the POBr⁺ + O + 2e⁻ channel in electron ionization of gaseous PO2Br was studied in r2SCAN-D4//ωB97X-D3(BJ) (remark: not checked against measurements), where its E_th (thermochemical, 0 K) equals 15.50 eV.

Within B2GP-PLYP-D3(BJ)//ωB97X-D3(BJ), the dipolar dissociation (DD) channel e⁻ + IrClBr3 → Cl⁻ + [IrBr3]⁺ + e⁻ (gas phase) (remark: not checked against measurements; a ground state's spin is unsure) is found to have an E_th (thermochemical, 0 K) of 7.80 eV.

gas-phase dissociative attachment (e + WO(OH) → OH + WO⁻) was studied in r2SCAN-D4//ωB97X-D3(BJ) (remark: not checked against measurements), where its E_th (thermochemical, 0 K) equals 4.08 eV.

Within B2GP-PLYP-D3(BJ)//ωB97X-D3(BJ), the gas-phase dissociative ionization e⁻ + ZrCl2(OtBu) → ZrCl(OtBu) + Cl⁺ + 2 e⁻ (remark: not checked against measurements; a ground state's spin is unsure) is found to have an E_th (thermochemical, 0 K) of 18.32 eV.